Simulation summary

Within rMS-RPBEl, a (110) film of SrCa2Al (about 8 Å thick (on the ordered crystal's own axes)) is found to have a WF of 2.72 eV. Within r²SCAN, a (11-20)-oriented surface of PtIrTe6 (R-3, #148) (13.1 Å thick) is found to have a WF of 4.63 eV. Within HSE06, a (010)-oriented surface of Zn3AgRh2 (Cmmm, #65) (12.7 Å thick) is found to have a WF of 4.59 eV. Within r2SCAN+SOC, a (110)-oriented surface of Ga3Ru2Ca (Cmcm, #63) (6.0 Å thick) is found to have a WF of 3.84 eV. A (10-10)-oriented surface of Al5Mn (P-62m, #189) (4.0 Å thick) was studied in HSE06 (remark: doubtful), where its WF equals 4.05 eV. Within PBEsol, a (110)-oriented surface of Al3Co4Fe (P4/mmm, #123) (4.0 Å thick) is found to have a WF of 4.76 eV. A (001)-oriented surface of Rh4YGe2 (P42/mnm, #136) (7.7 Å thick) was studied in r²SCAN, where its WF equals 4.40 eV. A (11-20)-oriented surface of Sn2Pd3Sc2 (R3m, #160) (4.5 Å thick) was studied in LDA, where its WF equals 3.86 eV. The (001) surface of NbIr2 (I41/amd) (12.0 Å film) was studied in LDA, where its WF equals 4.70 eV. The (100) surface of Y2Ni2Ga (Immm) (8.3 Å film) was studied in LDA, where its WF equals 3.75 eV. Within rMS-RPBEl, the (10-10) surface of YNi2In (P63/mmc) (11.3 Å film) is found to have a WF of 3.28 eV. Within r²SCAN, a (10-11)-oriented surface of Ni6YGe6 (P6/mmm, #191) (11.5 Å thick) is found to have a WF of 4.73 eV. A (001)-oriented surface of Au5Pd4 (Immm, #71) (11.9 Å thick) was studied in PBEsol, where its WF equals 5.28 eV. Within HSE06, a (110) surface slab of InZnBa2 (approximately 14 Å thick) is found to have a WF of 2.63 eV. Within HSEsol, a (10-10) surface slab of Ga3RhY2 (ca. 14 Å thick, in the ordered crystal's own setting) is found to have a WF of 3.16 eV. A (11-20)-oriented surface of AlCu7 (R-3m, #166) (6.4 Å thick) was studied in HSE06, where its WF equals 4.25 eV. Within HSE06, a (100)-oriented surface of Pd4Nb (I4/m, #87) (9.4 Å thick) is found to have a WF of 4.21 eV. Within mTASK, the (110) surface of YCuP (I41md) (4.1 Å film) is found to have a WF of 2.59 eV. A (110)-oriented surface of PdPtHfMg (F-43m, #216) (11.4 Å thick) was studied in PBEsol, where its WF equals 4.12 eV. A (110)-oriented surface of Cu5AgNi2 (Pmm2, #25) (6.2 Å thick) was studied in HSE06, where its WF equals 4.61 eV. A (10-10)-oriented surface of Sn5Mg (P-62m, #189) (19.7 Å thick) was studied in BEEF-vdW, where its WF equals 4.24 eV. Within r²SCAN, a (100)-oriented surface of Sc3Mg5 (I4/mmm, #139) (10.0 Å thick) is found to have a WF of 3.68 eV. The (110) surface of triclinic CuWO4 (P-1) (6.9 Å film) was studied in PBEsol (remark: not the ground state), where its WF equals 6.34 eV. Within PBEsol, a (11-20)-oriented surface of GaIn2P2As (P-3m1, #164) (9.5 Å thick) is found to have a WF of 4.86 eV. Within rVV10, a 2D slab of ordered Ga2S1.5Te1.5 (Cm, #8) (1L) (remark: doubtful) is found to have a WF of 4.98 eV. Within PBEsol, a (10-10)-oriented surface of Co2IrTi3 (P-3m1, #164) (7.3 Å thick) is found to have a WF of 4.06 eV. Within r²SCAN, a (11-20)-oriented surface of Rh2Ir7 (P-31m, #162) (7.0 Å thick) is found to have a WF of 5.18 eV. A (100)-oriented surface of CrCoAs2 (Pmn21, #31) (6.9 Å thick) was studied in HSE06, where its WF equals 4.86 eV. Within PBEsol, a (100)-oriented surface of CrB-type YGe (10.6 Å thick) is found to have a WF of 3.79 eV. Within r²SCAN, a (100)-oriented surface of Co3Fe5 (I4/mmm, #139) (9.9 Å thick) is found to have a WF of 4.88 eV. Within LDA, a (100)-oriented surface of Ir2Ti2Y (I4/mmm, #139) (4.2 Å thick) is found to have a WF of 4.05 eV. Within PBEsol, a (10-10)-oriented surface of Rh2V3Ta3 (R32, #155) (10.0 Å thick) is found to have a WF of 4.20 eV.